Crystal & Symmetry & Case & Functional & Remark & Result \\
\hline
RbTiBr3 & P-1 & (001) surface, ending in RbBr over 2 Br, from the bulk band edges & r²SCAN+U+rVV10 & - & ionization energy 4.16 eV \\
antiperovskite BiCa3N(100) surface & - & a half layer of Ca2N termination above CaBi & r²SCAN & - & N surface-atom displacement along the outward normal, referenced to the slab center -0.12 angstrom \\
Ba4Nb1.25Ta0.75O9 & P63/m & substitutionally disordered alloy & HSE & - & computed Eg (with SOC) 5.27 eV; computed Eg bowing factor 0.23 eV \\
CuNi2(PO4)2 & P21/c & (011) surface, ending in Ni over half a plane of O and O, from the bulk band edges & r²SCAN+U & - & ionization energy 6.52 eV \\
Ba3As14 & P21/c & substitutional Sn on the As site, Wyckoff position 4e at (0.34, 0.72, 0.72) & r²SCAN+rVV10 with HSE06 band edges & further charges may be stable & E(0/-) - E_VBM 0.38 eV; E_CBM - E(0/-) 1.38 eV \\
Ta3LuO9(10-2) surface & P21/m & 2 O termination above 2 O and O, from the bulk band edges & r²SCAN & - & electron affinity 4.03 eV \\
Ga4Y2Sr6O15 & C2 & substitutional Mn on the Ga site, Wyckoff site 4c, atomic coordinates 0.01, 0.51, 0.23 & r²SCAN with HSE06 band edges & further charges may be stable & E(2+/+) - E_VBM 2.30 eV; E_CBM - E(2+/+) 2.93 eV; E(+/0) - E_VBM 2.60 eV; E_CBM - E(+/0) 2.64 eV; E(0/-) - E_VBM 3.41 eV; E_CBM - E(0/-) 1.82 eV \\
AlCu2IrSc4(10-11) surface & R-3m & a half layer of Al termination above Sc & r²SCAN & - & E_vac − EF 3.46 eV \\